With harmonic transition-state theory on RPBE//rev-vdW-DF2, we obtain for the reaction Al(C2H5)(dmap)* → Al(dmap)* + C2H5* on Al-terminated Ni2Al3(10-11) (dmap: 1-dimethylamino-2-propoxide) a log10 k_fwd (s⁻¹) at 200 °C of 3.6, a log10 k_fwd (s⁻¹) at 300 °C of 5.1, a log10 k_fwd (s⁻¹) at 400 °C of 6.3 and a log10 of the reverse reaction rate per site in s⁻¹ at unit coverages and 300 °C of 3.3.